Calculated properties

DFT-PBE predicts that CuSnF6 in R-3 (+2% uniaxial strain along [0001]) has a net spin moment of 0.12 μB per atom.
LDA (VWN) gives Y3Ni13B2 in P6/mmm (+1.5% biaxial strain in the (0001) plane) a net spin moment of 0.00 μB per atom. Experimentally, unstrained Y3Ni13B2 (phase not stated) has a saturation moment per atom of 0.0139 μB (5 K, in 5 T, weak ferromagnetism).
DFT-HSE06 predicts that PbMnI4 in R-3m, no. 166 has a net spin moment of 0.83 μB per atom.
PBE+U gives V7MnO12 in R-3, no. 148 a net spin moment of 0.90 μB per atom.